First-principles data

rhombohedral silver hexafluorophosphate (R-3) by DFT (r2SCAN) => mean net atomic charge of Ag from Bader analysis 0.87 e, mean net atomic charge of P from Bader analysis 4.00 e, mean net atomic charge of F from Bader analysis -0.81 e
tetragonal Pt5InP (platinum indium phosphide) (P4/mmm) by hybrid DFT (HSE06) => calculated bandgap 0.00 eV
Ti5NbC5 (C2/m) by DFT (r2SCAN) => compression modulus 235 GPa
orthorhombic Y-Hf-Ag compound YHfAg6 (Pmm2) by DFT (r2SCAN) => formation energy from the elements -0.11 eV atom⁻¹
cubic La21Mn8Sn7C12 (lanthanum manganese tin carbide) (Fm-3m) by DFT (r2SCAN) => rigidity modulus 40.3 GPa, Young's modulus of elasticity 99.4 GPa, Poisson's ratio ν 0.23, ρ 6.24 g/cm3, bulk modulus of elasticity 62.4 GPa, universal anisotropy index (5G_V/G_R + K_V/K_R − 6) 0.04
HfTiSi2 (Pmn21) by DFT (r2SCAN) => interband contribution to ε_2 at 3 eV 13, interband contribution to ε_2 at 5 eV 12
hexagonal Zr-Fe-Co compound Zr2FeCo3 (P63/mmc) by DFT (r2SCAN) => DOS at the Fermi level 0.75 per eV per atom
brenkite (Ca2(CO3)F2) by hybrid DFT (HSE06) => calculated direct band gap 7.42 eV, calculated energy gap including spin-orbit interaction 7.39 eV
tetragonal SrRh2F11 (strontium rhodium fluoride) (I4/mcm) by hybrid DFT (HSE06) => maximum magnitude of the atomic-sphere moment μ(Rh) 0.86 μ_B, maximum magnitude of the atomic-sphere moment μ(F) 0.16 μ_B
orthorhombic ytterbium(II) chloride (Pbca) by DFT (r2SCAN) => B/G 2.01, longitudinal elastic wave velocity (v_l) 3.39 km/s, shear sound velocity 1.85 km/s, average speed of sound 2.07 km/s, T_Debye 211 K, minimum lattice thermal conductivity 0.46 W m-1 K-1
C12H16Cl4N2Pd (C2/m) by r2SCAN+rVV10 => formation energy from the elements -0.24 eV atom⁻¹
Sr4(BO3)2(O2) (P-1) by DFT (r2SCAN) => bulk modulus of elasticity 57.0 GPa